First-principles data

Q: What does r2SCAN give for an O atom (bonded to 4 In; 2.78 Å from the defect) at interstitial H (charge -1; as a hydroxyl; nearest metals Ga at 2.4 Å, In at 2.4 Å, In at 2.7 Å, Ga at 2.9 Å and In at 2.9 Å) in In-Ga-Zn oxide (amorphous, 5:1:3 metal atomic ratio) (remark: not checked against measurements; a learned potential made the glass; the structure isn't a minimum in HSE06; metals trap two of the electrons, and in HSE06 such forms are almost never as stable as charge +1; includes a lasting rearrangement of the glass; without the cell's charged background, about 0.2 eV higher per unit of positive charge; with the core hole its sign may differ)?
A: The initial-state O 1s core-level shift (CLS) from the mean O binding energy in the defect-free film is 0.17 eV and the initial-state O 1s core-level shift (CLS) from the same atom's binding energy in the pristine structure is -0.09 eV.

Task: estimate the r2SCAN result for an O atom (bonded to 2 In and 1 Ga; 2.76 Å from the defect) at an O vacancy holding two H (charge +2; as one H on metal and a hydroxyl; the missing O was bonded to 1 In and 2 Ga; nearest metals Ga at 1.7 Å, Ga at 2.2 Å, In at 2.4 Å, In at 3.2 Å and Ga at 3.4 Å) in In-Ga-O in the amorphous phase (In:Ga at. ratio 3:1) (remark: not checked against measurements; a learned potential made the glass; includes a lasting rearrangement of the glass; without the cell's charged background, about 0.2 eV higher per unit of positive charge; with the core hole its sign may differ).
Answer: initial-state O 1s core-level shift (CLS) from the mean O binding energy in the defect-free film 0.15 eV and initial-state O 1s core-level shift (CLS) from the same atom's binding energy in the pristine structure 0.08 eV

Q: What does CCSD(T)//ωB97X-D3(BJ) give for gaseous ScCl3(C2H4) (name: trichloro(ethylene)scandium) (remark: not checked against measurements)?
A: The vertical ionization energy is 11.26 eV, the ionization energy (adiabatic, cation rearranged) is 10.38 eV, the vertical EA is 0.90 eV, the adiabatic electron affinity (EA_a) is 1.84 eV and the negative-ion vertical detachment energy is 2.59 eV.

Q: What does LDA give for polar o-ZrO2 co-doped on the cation sublattice with Ba (3.12%) and Ta (6.25%) (zero external stress, random alloy modelled by one Zr29Ta2BaO64 SQS) (remark: not checked against measurements)?
A: The a is 5.227 angstrom, the b-axis lattice parameter is 5.032 angstrom and the unit-cell edge c is 5.047 angstrom.

Q: What does harmonic transition-state theory on RPBE//rev-vdW-DF2 give for SiHCl3* ⟶ SiHCl2* + Cl* at the Si-terminated (011) facet of RhSi (MnP structure type, lattice constants b < a < c) (remark: the path may rise further; only an estimate, as no saddle converged; the reactant is unbound in this method, so this means little)?
A: The log10 of the forward rate constant in s⁻¹ at 200 °C is 9.4, the log10 of the forward rate constant in s⁻¹ at 300 °C is 9.9 and the log10 of the forward rate constant in s⁻¹ at 400 °C is 10.3.

Task: estimate the transition-state theory on optB88-vdW//r2SCAN+rVV10 result for the reaction O-H* + HfCl4 → O-HfCl3* + HCl at a full inhibitor layer of aniline (bound by aniline → C6H6N* + H*; 1.4 per nm²) on dried a-SiO2 with strained, exposed Si sites and 1.4 free OH/nm² (A = 1.45 nm², P = 10 Pa) (remark: not checked against measurements; one patch of a glass that a learned potential made; the slab has a lower form; with estimated vibrations).
Answer: lg(r_net / s⁻¹) per site, competing pathways excluded, T = 150 °C 4.2, lg(r_net / s⁻¹) per site, competing pathways excluded, T = 250 °C 4.1 and lg(r_net / s⁻¹) per site, competing pathways excluded, T = 350 °C 3.8

Task: estimate the transition-state theory on optB88-vdW//r2SCAN+rVV10 result for the reaction O-H* + MoCl5 → O-MoCl4* + HCl at a full inhibitor layer of butanoic acid (bound by nPrCOOH + OH* → C4H7O2* + H2O; 4.5 per nm²), less one molecule per cell, on amorphous Al2O3 with 7.2 OH/nm² (A = 1.11 nm², P = 10 Pa) (remark: not checked against measurements; an unconfirmed saddle; one patch of a glass that a learned potential made; the reference layer relaxed to a lower form; the slab has a lower form; with estimated vibrations).
Answer: Arrhenius activation energy of the surface reaction starting from the adsorbed state at 400 °C 1.97 eV, log10 of the forward rate constant from the adsorbed state (s⁻¹) at 400 °C -1.5 and log10 of the reactive sticking coefficient at 400 °C -7.0

Q: What does r2SCAN give for Cl substituting for Sc at the coincidence interface of Al3Sc(111) with Ru(0001) (one solute atom per 0.87 nm², matched at 3:13 surface cells, rotated by 16.1°, Ru strained by 2.7% and 2.7%) (remark: not checked against measurements; an idealized interface, with no sites tried inside the Ru; the conductor would break within itself first)?
A: The ΔEFS of a substitutional solute, bulk Al3Sc site to Al3Sc fracture surface (negative if bound) is -3.28 eV.